DFT results

Q: What does ωB97M-V/SMD//B3LYP-D4 give for the reaction of HF with Si(OH)₂F–OSi(OH)₃ (model compound for SiO₂) that cleaves the Si–O linkage in aqueous solution (2 further explicit waters, etchant at 1 mol/L, associative path) (remark: this method missed its lab check)?
A: The relative Gibbs energy of the post-reaction complex (25 °C, separated reactants as zero) is 12.9 kJ mol⁻¹.

Q: What does ωB97M-V/SMD//B3LYP-D4 give for the reaction of aqueous OH⁻ with SiH(NH₂)₂-H (H-rich nitride or polysilazane cluster) that breaks the Si-H bond (3 further explicit waters, etchant at 1 mol/L, associative path) (remark: this method missed its lab check)?
A: The relative Gibbs energy of the post-reaction complex (25 °C, separated reactants as zero) is -72.7 kJ mol⁻¹.

Q: What does ωB97M-V/SMD//B3LYP-D4 give for acidic Si–O hydrolysis (cluster: SiF₃-OSiH₃, model for: SiO₂, etchant: aq. H₃O⁺) (6 further explicit waters, etchant at 1 mol/L, associative path) (remark: this method missed its lab check; probably too high, as the hydronium must stay beside the bond)?
A: The relative Gibbs energy of the post-reaction complex (25 °C, separated reactants as zero) is 33.3 kJ mol⁻¹.

Task: estimate the LC-ωPBE-D3(BJ)/SMD//B3LYP-D4 result for H₃O⁺-mediated Si–N hydrolysis in the SiN_x cluster model Si(OH)₃-NHSi(NH₂)₃ in aqueous acid (3 further explicit waters, etchant at 1 mol/L, associative path) (remark: this method missed its lab check).
Answer: relative Gibbs energy of the post-reaction complex (25 °C, separated reactants as zero) -51.9 kJ mol⁻¹

Q: What does ωB97M-V/C-PCM//B3LYP-D4 give for the aqueous scission of the zirconium–oxygen bond in Zr(OH)₂F-OZr(OH)₃ (a molecular model for ZrO₂) by HF in the presence of H₃O⁺ (3 further explicit waters, etchant at 1 mol/L, its parts already together, a path on which the metal first binds the new group) (remark: this method missed its lab check; includes the metal's uptake of water; the metal may hold too few waters; forms with a further bridge, which can be much lower, were left out)?
A: The relative Gibbs energy of the post-reaction complex (25 °C, separated reactants as zero) is -221.5 kJ mol⁻¹.

Q: What does PBE0-D3(BJ)/SMD//B3LYP-D4 give for the wet-etch step in which aqueous HF₂⁻ breaks the Zr-O bond of the ZrO₂ cluster model Zr(OH)₃-OZr(OH)₃ (6 further explicit waters, etchant at 1 mol/L, a path on which the metal first binds the new group) (remark: this method missed its lab check; includes the metal's uptake of water; the metal may hold too few waters; forms with a further bridge, which can be much lower, were left out)?
A: The relative Gibbs energy of the post-reaction complex (25 °C, separated reactants as zero) is -105.3 kJ mol⁻¹.

Task: estimate the LC-ωPBE-D3(BJ)/SMD//B3LYP-D4 result for the reaction of H₃PO₄ with AlCl₂(H₂O)–PH₂ (model compound for AlP) that cleaves the Al–P linkage in aqueous solution (3 further explicit waters, etchant at 1 mol/L, a path on which the metal first binds the new group) (remark: this method missed its lab check; includes the metal's uptake of water; the metal may hold too few waters).
Answer: relative Gibbs energy of the post-reaction complex (25 °C, separated reactants as zero) -113.5 kJ mol⁻¹

Task: estimate the ωB97M-V/SMD//B3LYP-D4 result for the aqueous reaction Si(NH₂)₂NH(SiH₂NH)₃ (ring cluster model of silicon nitride) + HF₂⁻ with Si–N cleavage at Si(NH₂)₂-NH (3 further explicit waters, etchant at 1 mol/L, associative path) (remark: this method missed its lab check).
Answer: relative Gibbs energy of the post-reaction complex (25 °C, separated reactants as zero) -56.7 kJ mol⁻¹